{"compound": "the gas-phase ligand exchange ScHBr2 + AlH3 → ScH2Br + AlH2Br", "method": "ωB97M-V//ωB97X-D3(BJ)", "remark": "not checked against measurements", "molar reaction enthalpy Δ_rH at T = 298 K [kJ mol⁻¹]": 61.5, "molar Gibbs energy change on reaction at 100 °C and a pressure of 1 bar [kJ mol⁻¹]": 56.3, "molar Gibbs energy change on reaction at 200 °C and a pressure of 1 bar [kJ mol⁻¹]": 54.4, "molar Gibbs energy change on reaction at 300 °C and a pressure of 1 bar [kJ mol⁻¹]": 52.4, "molar Gibbs energy change on reaction at 400 °C and a pressure of 1 bar [kJ mol⁻¹]": 50.3}
{"compound": "α-quartz SiO₂", "space_group": "#154", "system": "B interstitial (Bᵢ), overall spin moment 1 μB when the defect charge is 0, 0 μB when it is -1, metastable arrangement when it is -1", "method": "HISS", "remark": "one charge is never the lowest (negative U)", "generalised configuration coordinate offset ΔQ between the 0 and -1 charge states [amu^½ Å]": 7.29, "maximum atomic displacement between charge states 0 and -1 [Å]": 0.78}
{"compound": "CCHCH₂O(ads) → CCHCHO(ads) + H(ads) on the Pt(111) surface", "method": "harmonic transition-state theory on rev-vdW-DF2", "remark": "this method missed its lab check on barriers", "200 °C forward rate constant, log10(k/s⁻¹)": 9.4, "300 °C forward rate constant, log10(k/s⁻¹)": 10.0, "400 °C forward rate constant, log10(k/s⁻¹)": 10.5, "lg(k_rev/s⁻¹) at 300 °C, site-normalised, unit coverages": 3.2}
{"compound": "hydrogen-passivated Si₀.₅Ge₀.₅(100)-2×1 surface (one H on each dimer atom)", "system": "F atom (in F3S; bonded to S; F-S 1.75 Å; one of 2 alike) of reacted SF4 (split into F3S (on Ge) and F (on Si)), adsorbate coverage of 0.82 per nm²", "method": "r2SCAN ΔSCF on r2SCAN+rVV10 geometries", "remark": "not checked against measurements; one random arrangement of the alloy; other products may be lower", "F 1s core-level shift vs. the mean of the 4 F atoms bonded to S in gas-phase SF₄ [eV]": -5.15, "F 1s CLS, initial-state component, relative to F bonded to S in SF₄(g), 4-atom mean [eV]": -2.60, "final-state component of the F 1s core-level shift (CLS) vs. F bonded to S in gas-phase SF₄, mean of 4 such atoms [eV]": -2.55}
{"compound": "4H-SiC", "space_group": "#186", "system": "complex formed by a Si monovacancy and a N atom occupying a C lattice site (VSi–NC), on a hexagonal C lattice site and a quasi-cubic Si lattice site, total spin moment 1 μB in the -2 charge state and 0 μB in the -3 charge state", "method": "DD-r2SCAN", "remark": "such values missed their lab check", "vertical emission energy for radiative electron capture at charge state -2 [eV]": 0.20, "vertical optical ionization energy, electron to the conduction band, initial charge state -3 [eV]": 1.02, "vertical PL energy, valence band hole captured by the defect at q = -3 [eV]": 2.48, "E_abs for hole photoemission to the valence band from q = -2 (vertical) [eV]": 3.30}
{"compound": "V_O with added H near the a-Al₂O₃/a-In₃GaZn₂O₈ interface", "system": "5.2 Å into the a-Al₂O₃ from interface 1", "method": "HSE06", "remark": "one site in one model; the defect moves or rebonds away from this site; a lower state of another sort isn't counted; a lower structure may be missing; the passivant doesn't stay bonded at the defect; includes a wider rearrangement of the stack; not checked against measurements", "E_reaction (passivation, H₂ reservoir) at E_F = E_midgap of amorphous In₃GaZn₂O₈, negative for exothermic [eV]": -2.05}
{"compound": "SiO2 on Si3N4", "system": "O atom (bonded to 3 Si at 1.74 to 1.96 Å; 4.2 Å from the defect's centre; 1.8 Å into the amorphous SiO2 from the interface) at an O vacancy (charge +2; 5.1 Å into the amorphous SiO2 from the interface) in a stack", "method": "r2SCAN ΔSCF on HSE06 geometries", "remark": "atoms' shifts narrowly missed their lab check; one small model of the interface", "ΔE_B(O 1s) relative to the same atom in the defect-free system [eV]": 2.83}
{"compound": "diamond C(111):H surface (one H per top-layer C)", "system": "band of the C-H stretch of CH bonded to three C (16 modes per cell), cell area 0.9 nm²", "method": "rev-vdW-DF2", "intensity-weighted average harmonic wavenumber [cm-1]": 2862}
{"compound": "gaseous PMe2(tBu)", "system": "name: (tert-butyl)dimethylphosphine", "method": "ωB97M-V without VV10//ωB97X-D3(BJ)", "remark": "not checked against measurements", "orientationally averaged static electronic polarizability [Å3]": 15.5}
{"compound": "bare monoclinic HfO2(-111)", "system": "surface Hf atom (bonded to 6 O, and to N of the adsorbate; 1.1 Å below the adsorbate-free surface's top heavy atom; one of 2 alike) beside the adsorbed product of the step Hf(NMe2)3* → Hf(NMe2)2* + NMe2* (earlier: Hf(NMe2)4 dissociates at its bond to NMe2), coverage 0.76 per nm²", "method": "r2SCAN+rVV10", "remark": "the product may have lower forms", "shortest Hf-O bond distance [Å]": 2.08, "longest Hf–O bond length [Å]": 2.22, "interatomic distance of the Hf-N bond (substrate to adsorbate) [Å]": 2.34}
{"compound": "reaction Mo(C6H6)2(g) → Mo(s) + C6H6(g) + 3 C2H2(g)", "method": "ωB97M-V with measured sublimation enthalpies", "remark": "this method missed its lab check", "enthalpy change of the reaction at 298 K [eV]": 4.35}
{"compound": "uncoated AlN(10-10) substrate", "system": "ordered monolayer of the carboxylic acid C12H24O3 (R-COOH → RCOO* + H*, R = 11-hydroxyundecyl, H* on a surface anion)", "method": "rev-vdW-DF2", "remark": "this kind of calculation missed its lab check", "most stable coverage by energy per molecule (among 2.59, 3.24 and 4.32) [molecules/nm²]": 3.24}
{"compound": "alpha-Al₂O₃", "space_group": "#167", "system": "complex formed by a La atom occupying an Al lattice site and a Ga atom occupying an Al lattice site (LaAl–GaAl), charge 0, atom: O with 2 Al at 1.84 to 1.94 Å, 1 Ga at 1.88 Å and 1 La at 2.46 Å, 1.9 Å from the defect", "method": "PBEsol ΔSCF on r2SCAN geometries", "remark": "such values missed their lab check", "O 1s core-level binding energy shift from the defect-free crystal [eV]": -0.51}
{"compound": "cubic ZrN", "space_group": "#225", "system": "tensile axis [111], superimposed isotropic tension held at 2 GPa, remaining stresses relaxed, with the hydrostatically expanded crystal as the stress and strain reference", "method": "r2SCAN", "remark": "past the first instability in r2SCAN", "true stress in tension at 20% strain [GPa]": 60.1, "true stress in tension at 22.5% strain [GPa]": 66.0, "true stress in tension at 25% strain [GPa]": 71.4, "true stress in tension at 27.5% strain [GPa]": 76.1, "true stress in tension at 30% strain [GPa]": 80.3, "true stress in tension at 32.5% strain [GPa]": 83.9}
{"compound": "hexagonal Ti₅Si₃", "space_group": "#193", "system": "Mn₅Si₃ prototype, [10-10] tensile loading, all other stresses zero", "method": "r2SCAN", "E_strain at tensile strain ε = 15% [meV per atom]": 208.3, "E_strain at tensile strain ε = 17.5% [meV per atom]": 269.0}
{"compound": "zinc-blende GaP", "system": "Ga on the P site (GaP), charge +1, spin 3/2, about Td symmetry, nucleus: Ga with 4 P at 2.35 to 2.37 Å, 5.97 Å from the atom with the most spin, mean of 12 alike", "method": "DD-PBE0 on HSE06 geometries", "remark": "the ground state is unsure", "net unpaired spin inside the atomic Voronoi polyhedron [electrons]": 0.018}
{"compound": "rutile SnO₂", "space_group": "#136", "system": "Cr atom occupying a Sn lattice site (CrSn), charge +2, spin 1, about C2v symmetry, nucleus: Sn with 6 O at 2.05 to 2.13 Å, 3.16 Å from the atom with the most spin, mean of 2 alike", "method": "HSE06", "net unpaired spin inside the atomic Voronoi polyhedron [electrons]": 0.010, "l = 0 projected spin population in the atom's PAW sphere [electrons]": 0.009, "site-projected net spin of p character (PAW sphere) [electrons]": 0.006, "d-orbital spin population in the atom's PAW sphere [electrons]": 0.001}
{"compound": "clean Ge(001)-2×1", "system": "band of the rock of BH2 bonded to two Ge (mixed with the bend of GeH bonded to B and two Ge; one mode per cell) at the reacting site after the step BH3(g) → BH2* + H* (at the two atoms of one dimer (bare Ge and bare Ge)), 2.6 nm² cell", "method": "rev-vdW-DF2", "remark": "not checked against measurements; other bonds also changed, which the equation doesn't show; the product may have lower forms", "I_IR per cell (E ⊥ surface) [km/mol]": 0.0}
{"compound": "amorphous Ga2O3", "system": "O atom (neighbours Ga at 1.81 Å (which has 4 O), Ga at 1.87 Å (5 O), Ga at 2.01 Å (5 O); 2.74 Å from the defect) at an O vacancy with one H 2.1 Å away (charge 0; as H on metal; the missing O was bonded to 2 Ga; the metals nearest to the vacant site are Ga at 1.2 Å, Ga at 2.2 Å, Ga at 3.2 Å, Ga at 3.5 Å and Ga at 3.5 Å)", "method": "HSE06 on r2SCAN geometries", "remark": "a learned potential made the glass; this form is never the stable one in HSE06", "site-projected s spin magnetisation (PAW sphere) [electrons]": 0.004, "spin-up minus spin-down p occupancy of the atom's PAW sphere [electrons]": 0.025}
{"compound": "uncoated MgO(100) substrate", "system": "ordered monolayer of the sulfonic acid C8H18O3S (R-SO3H → RSO3* + H*, R = octyl, H* on a surface anion), areal density 3.25 nm⁻², 2-molecule supercell", "method": "optB88-vdW on rev-vdW-DF2 geometries", "remark": "this kind of calculation missed its lab check; such changes were mostly too negative", "coating-induced work function change Δφ from the vacuum level shift under flat-band conditions [eV]": 0.89}
{"compound": "gas-phase dissociation 1,2,4,5-C6H2F4 → C6H2F3 (SMILES Fc1[c]cc(F)c(F)c1) + F", "system": "parent molecule: 1,2,4,5-tetrafluorobenzene", "method": "CCSD(T)//ωB97X-D3(BJ)", "remark": "not checked against measurements", "D_0 [eV]": 5.30}
{"compound": "Y-doped antipolar orthorhombic Pbca Hf₀.₅Zr₀.₅O₂ with 12.5% Y on the cation sites and 3.12% charge-compensating O vacancies on the O sites", "system": "film constrained in plane to the (111) net of the polar phase, biaxially strained by +2%, own lowest-energy orientation, alloy modeled by one Hf₁₄Zr₁₄Y₄O₆₂ SQS", "method": "r2SCAN+rVV10", "effective number of nearest neighbors of O": 3.4, "mean interatomic distance from O to its bonded neighbors [Å]": 2.155}
{"compound": "cubic Sc₂O₃", "space_group": "#206", "system": "complex formed by an O monovacancy and an Al atom occupying a Sc lattice site (VO–AlSc), q = 0, Sc site (6 × O, 2.12 Å)", "method": "r2SCAN", "remark": "the vacancy's electrons may be shared out unevenly", "O Bader charge averaged over 2 atoms located 2.0 Å from the center of the defect [e]": -1.50, "O Bader charge averaged over 2 atoms located 2.4 Å from the center of the defect [e]": -1.47, "Bader charge of one Sc atom 2.5 Å from the defect center (lower value of the 2 types at that distance) [e]": 1.56, "Bader charge of one Sc atom 2.5 Å from the defect center (higher value of the 2 types at that distance) [e]": 1.81, "Sc Bader charge (one atom, 2.9 Å from the defect center) [e]": 1.85, "O Bader charge (one atom, 3.0 Å from the defect center) [e]": -1.47}
{"compound": "ReCl₅ + HN(CH₃)₂ → Re(N(CH₃)₂)Cl₄ + HCl (protonolysis, gas phase)", "method": "r2SCAN-D4//ωB97X-D3(BJ)", "remark": "the same calculation in ωB97M-V missed its lab check on transition metals' reaction enthalpies; strong spin-orbit coupling is left out", "molar reaction enthalpy Δ_rH at T = 298 K [kJ mol⁻¹]": -57.3}